DFT results

| crystal | symmetry | case | theory | remark | result | observed |
|---|---|---|---|---|---|---|
| Cd3B2Sn3C2 | P-6m2, No. 187 | - | PET-OMAD-S (machine-learned potential) | - | shear modulus (VRH average) 31.86 GPa; isotropic Young's modulus in the Voigt–Reuss–Hill (VRH) scheme 85.16 GPa; elastic constant C11 144.5 GPa; elastic constant C12 74.86 GPa; elastic constant C13 54.48 GPa; elastic constant C33 129.4 GPa | - |
| WSiC2 | P3m1 | P3m1 order with 38% unlike pairs | TPSS | doubtful: it includes the strain energy of another functional's geometry | energy relative to the ordered P63mc structure -68.32 meV/atom | - |
| NaCrMn3O8 | P-1 | - | DFT (r2SCAN) | - | highest spin moment of any atom 2.856 Bohr magnetons | - |
| WO3 | Pm-3m | -0.75% biaxial strain in the (110) plane | DFT (PBEsol) | doubtful | m_e* 0.23 m0 | unstrained WO3 (P21/c): electron mass 0.9 m_e (298 K, approximate value) |
| cubic BaTiO3 | Pm-3m | -0.8% biaxial strain in the (001) plane | GW (G0W0@PBE) | - | theoretical VBM–CBM gap 3.03 eV | unstrained BaTiO3 (Pm-3m): band gap 3.41 eV (thermal gap from high-temperature equilibrium conductivity (above 600 C), conductivity minimum vs PO2) |
| Mg3Ag2Te4 | P-43m | - | LAK | - | Poisson's ratio from the Hill-averaged bulk and shear moduli 0.316; speed of sound (longitudinal, polycrystalline) 3.589 km s⁻¹; aggregate shear-wave velocity V_S 1.863 km s⁻¹; Debye temperature from elastic constants 194.4 K | - |
| In4Ga3AlN8 | P3m1 | - | DFT (r2SCAN) | - | volume 13.4 Å3/atom | - |
| In3Ga4P7 | R3m, No. 160 | under biaxial strain of -4.5% in the (0001) plane | DFT (PBEsol) | - | (0001) out-of-plane strain 2.470 % | - |